DFT results

- CuIr₄La₂P₃ (P4̄m2): r2SCAN+SOC D(E) averaged from about 0.4 eV below to about 0.4 eV above EF 0.407 states/eV per atom
- Al₄Fe₃Mn (P4/mmm): DFT-PBEsol D(E) averaged from about 0.4 eV below to about 0.4 eV above EF 1.036 states/eV per atom, DOS spin polarization near EF -53.69 %, maximum atom-resolved spin moment 2.177 μB
- Sn₅Ge₇ (Cm), substitutional In on the Sn site (InSn) (site 2 of 5), 1 out of 10: HISS D(E) averaged from about 0.4 eV below to about 0.4 eV above EF 0.127 states/eV per atom
- PtTe (R3̄m), substitutional Cr on the Pt site (CrPt), 1 out of 14: r2SCAN+rVV10 D(E) averaged from about 0.4 eV below to about 0.4 eV above EF 0.464 states/eV per atom, DOS spin polarization near EF -0.54 %, M_tot per cell 2.893 μB, maximum atom-resolved spin moment 3.160 μB
- Zr₅S₈ (R3̄m), neutral S vacancy (VS) (3-fold site), calculated in a cell of 26 atoms: DFT-PBEsol D(E) averaged from about 0.4 eV below to about 0.4 eV above EF 0.479 states/eV per atom
- WC-type niobium nitride (P6̄m2), substitutional Zn on the Nb site (ZnNb), dopant: Zn, 5.56%: DFT (LDA) D(E) averaged from about 0.4 eV below to about 0.4 eV above EF 0.237 states/eV per atom
- Al₃Zr₂Hf₂ (Cmmm), neutral Zr vacancy (VZr), calculated in a cell of 28 atoms: DFT (r2SCAN) D(E) averaged from about 0.4 eV below to about 0.4 eV above EF 0.643 states/eV per atom
- ordered Ta₀.₂₅Nb₀.₇₅Co₂ (P3m1): DFT-PBEsol D(E) averaged from about 0.4 eV below to about 0.4 eV above EF 1.448 states/eV per atom, DOS spin polarization near EF -5.47 %, maximum atom-resolved spin moment 0.458 μB
- Ti4IrCo (P4/mmm), W substituting for Ti (next to 4 Co, 1 Ir and 9 Ti), 1 in 16: HLE17 (remark: doubtful) D(E) averaged from about 0.4 eV below to about 0.4 eV above EF 0.776 states/eV per atom, DOS spin polarization near EF 8.36 %, M_tot per cell 2.21 μB, maximum atom-resolved spin moment 1.358 μB
- Ga₃PdSc₄ (Pmm2): hybrid DFT (HSE06) D(E) averaged from about 0.4 eV below to about 0.4 eV above EF 0.528 states/eV per atom
- BiCu₂In₂Sb (P4̄m2): DFT (LDA) (remark: doubtful) D(E) averaged from about 0.4 eV below to about 0.4 eV above EF 0.506 states/eV per atom
- D022 TiAl3 (I4/mmm): rev-vdW-DF2 D(E) averaged from about 0.4 eV below to about 0.4 eV above EF 0.460 states/eV per atom